Simulation summary

Within hybrid DFT (HSE06), a chlorine–germanium defect pair (Cl_O–Ge_Al) in alpha-Al2O3 (charge -1, spin 1/2, about C1 symmetry, nucleus: O with 3 Al at 1.78 to 1.88 Å, 2.84 Å from the atom with the most spin) is found to have a smallest-magnitude principal value of the ¹⁷O hyperfine tensor of -18.5 MHz, an intermediate-magnitude principal value of the ¹⁷O hyperfine tensor of -18.6 MHz, a principal component of A(¹⁷O) with the largest absolute value of -30.2 MHz and a core-polarization contribution to the ¹⁷O isotropic hyperfine coupling constant of 2.67 MHz. Within hybrid DFT (HSE06), a scandium–silicon defect pair (Sc_Hf–Si_Hf) in ferroelectric orthorhombic HfO2 (charge 0, spin 1/2, about C1 symmetry, nucleus: O with 1 Si at 1.77 Å, 1 Sc at 2.57 Å and 1 Hf at 2.65 Å, with the most spin) (remark: a lower, rearranged state exists; the electron may be partly the host's own) is found to have a smallest-magnitude principal value of the ¹⁷O hyperfine tensor of 69.8 MHz, an intermediate-magnitude principal value of the ¹⁷O hyperfine tensor of 70.7 MHz, a principal component of A(¹⁷O) with the largest absolute value of -293 MHz and a core-polarization contribution to the ¹⁷O isotropic hyperfine coupling constant of 104 MHz. A lanthanum–niobium defect pair (La_Zr–Nb_Zr) in monoclinic ZrO2 (charge +1, spin 1/2, about C1 symmetry, nucleus: O with 2 Zr at 2.06 to 2.11 Å, 1 O at 2.10 Å and 1 La at 2.36 Å, 2.1 Å from the atom with the most spin) was studied in hybrid DFT (HSE06) (remark: a lower, rearranged state exists), where its smallest-magnitude principal value of the ¹⁷O hyperfine tensor equals 17.5 MHz, its intermediate-magnitude principal value of the ¹⁷O hyperfine tensor equals 18.9 MHz, its principal component of A(¹⁷O) with the largest absolute value equals -214 MHz and its core-polarization contribution to the ¹⁷O isotropic hyperfine coupling constant equals 66.8 MHz. Within hybrid DFT (HSE06), La on Zr's site next to W on Hf's site in HfZrO4 (space group Pc) (polar orthorhombic phase, Hf and Zr in alternate (001) planes, charge -2, spin 3/2, about C1 symmetry, nucleus: O with 1 Hf at 2.03 Å and 2 Zr at 2.04 to 2.15 Å, 2.85 Å from the atom with the most spin) is found to have a smallest-magnitude principal value of the ¹⁷O hyperfine tensor of -8.92 MHz, an intermediate-magnitude principal value of the ¹⁷O hyperfine tensor of -9.04 MHz, a principal component of A(¹⁷O) with the largest absolute value of -11.9 MHz and a core-polarization contribution to the ¹⁷O isotropic hyperfine coupling constant of 0.47 MHz.